{"compound": "Mn-for-Ti substitutional defect at the coincidence heterointerface between C54 TiSi₂(001) and two stacked graphene sheets", "system": "one solute per 0.59 nm², 1:4 surface-cell ratio, relative rotation 0.1°, graphene under -2.8% and -3.4% strain, lattice constants a < b < c", "method": "RPBE+D4", "remark": "not checked against measurements; an idealized interface, with no sites tried inside the graphene", "E_seg at the most stable segregation site, relative to a substitutional site in bulk TiSi₂ (negative if bound) [eV]": -0.18}
{"compound": "TiSi₂ (Strukturbericht C54), (113) twin boundary, Ni on Ti site", "system": "A = 0.72 nm² per solute, unit cell set with c > b > a", "method": "PBEsol", "remark": "not checked against measurements", "E_seg at the most stable segregation site, relative to a substitutional site in bulk TiSi₂ (negative if bound) [eV]": -1.80}
{"compound": "Al substituting for Si at the coincidence interface of C54 TiSi2(001) with N-terminated wurtzite AlN(000-1)", "system": "one solute atom per 0.79 nm², matched at 4:9 surface cells, rotated by 0.1°, AlN strained by 2.5% and 1.9%, with a the shortest axis and c the longest", "method": "PBEsol", "remark": "not checked against measurements; an idealized interface, with no sites tried inside the AlN", "E_seg at the most stable segregation site, relative to a substitutional site in bulk TiSi₂ (negative if bound) [eV]": -0.86}
{"compound": "tungsten substituted on a Ti site at the CSL interface between C54-type TiSi₂(001) and Si-terminated 3C-SiC(111)", "system": "replacing Ti at a distance of 3.4 Å from the interface plane, one solute per 0.59 nm², 3:7 surface-cell ratio, relative rotation 10.7°, SiC under 1.6% and 1% strain, lattice constants a < b < c", "method": "r²SCAN", "remark": "not checked against measurements; an idealized interface, with no sites tried inside the SiC", "segregation energy relative to a substitutional site in bulk TiSi₂ (negative = favorable segregation) [eV]": 0.07}
{"compound": "cobalt substituted for silicon at the coherent interface between C54-phase TiSi₂(001) and oxygen-terminated alpha-quartz SiO₂(0001)", "system": "one solute in every 0.59 nm², 1:1 surface cells coincident, 0.1° twist, SiO₂ lattice strained by -2.9% and -3.4%, axes ordered from a (shortest) to c (longest)", "method": "r²SCAN", "remark": "not checked against measurements; an idealized interface, with no sites tried inside the SiO2", "E_seg at the most stable segregation site, relative to a substitutional site in bulk TiSi₂ (negative if bound) [eV]": -1.63}
{"compound": "Ru substituting for Ti at the coincidence interface of C54 TiSi2(001) with Ru(0001)", "system": "one solute atom per 0.79 nm², matched at 1:3 surface cells, rotated by 29.9°, Ru strained by 2% and 1.4%, with a the shortest axis and c the longest", "method": "RPBE", "remark": "not checked against measurements; an idealized interface, with no sites tried inside the Ru", "E_seg at the most stable segregation site, relative to a substitutional site in bulk TiSi₂ (negative if bound) [eV]": -0.35}
{"compound": "Mn substituting for Ti at the coincidence interface of C54 TiSi₂(001) with bcc Ta(110)", "system": "interfacial solute concentration 1 atom per 1.18 nm², surface meshes matched 6:15, azimuthal rotation 10.7°, epitaxial strains in Ta of 1.6% and 0.2%, Miller indices for a < b < c", "method": "PBEsol", "remark": "not checked against measurements; an idealized interface, with no sites tried inside the Ta", "E_seg at the most stable segregation site, relative to a substitutional site in bulk TiSi₂ (negative if bound) [eV]": -0.68}